DFT results

| crystal | symmetry | functional | result |
|---|---|---|---|
| C8H10O5 | P2_1 | HSE06 | calculated lowest direct bandgap 4.94 eV; calculated E_gap with SO coupling 4.94 eV |
| Br6 Mn1 Sn1 Tl1 | P312 | r2SCAN+U+rVV10 | calculated band gap Eg 0.36 eV |
| Mo3 N1 Rh2 | P4_132 | r2SCAN | D(EF) 0.97 per eV per atom |
| Hf3 Sc1 Zr3 | P6_3/m | r2SCAN | lightness (L*) 81; a* coordinate in CIELAB color space -2; yellowness (b*) 1; CIELAB chroma 2 |
| C26H22Br2N2O4 | P-1 | r2SCAN+rVV10 | mean net atomic charge of C from Bader analysis 0.20 e; mean net atomic charge of H from Bader analysis 0.13 e; mean net atomic charge of O from Bader analysis -1.24 e; mean net atomic charge of N from Bader analysis -1.35 e; mean net atomic charge of Br from Bader analysis -0.09 e |
| jarlite-type Na2Sr7Al6F34 | - | r2SCAN | energy separation between the two highest valence bands 0.00 eV |
| Sb2 Se1 | P-3m1 | r2SCAN+rVV10 | absorption cross section per particle volume (C_abs/V) for a small sphere immersed in water, 400 to 700 nm 7.9 μm²/μm³; absorption cross section per particle volume (C_abs/V) for a small sphere immersed in water, 700 to 1350 nm 2.4 μm²/μm³ |
| Co3 Fe1 Mn4 | Immm | r2SCAN | mean net atomic charge of Mn from Bader analysis 0.25 e; mean net atomic charge of Fe from Bader analysis 0.26 e; mean net atomic charge of Co from Bader analysis -0.42 e |